DFT results

As on N's site next to interstitial H in wurtzite GaN (P63mc) (net spin 1 μB at charge 0 and 0 μB at charge -1, in a metastable form at charge 0) was studied in DFT (r2SCAN) (remark: one charge is never the lowest (negative U); such values missed their lab check), where its relaxation energy (charge 0, from the geometry of charge -1) equals 0.42 eV, its Huang Rhys factor (charge 0, from the geometry of charge -1) equals 10, its effective phonon energy (charge 0, along the 0/-1 configuration coordinate) equals 32 meV, its relaxation energy (charge -1, from the geometry of charge 0) equals 0.62 eV, its Huang Rhys factor (charge -1, from the geometry of charge 0) equals 13 and its effective phonon energy (charge -1, along the 0/-1 configuration coordinate) equals 42 meV. Within HISS, an interstitial Fe atom in β-Si3N4 (μ_tot(q = -1) = 3 μB, μ_tot(q = -2) = 2 μB, q = -2 in a metastable atomic configuration) (remark: such values missed their lab check) is found to have a relaxation energy (charge -1, from the geometry of charge -2) of 0.75 eV, a Huang Rhys factor (charge -1, from the geometry of charge -2) of 17, an effective phonon energy (charge -1, along the -1/-2 configuration coordinate) of 35 meV, a relaxation energy (charge -2, from the geometry of charge -1) of 0.64 eV, a Huang Rhys factor (charge -2, from the geometry of charge -1) of 14 and an effective phonon energy (charge -2, along the -1/-2 configuration coordinate) of 34 meV.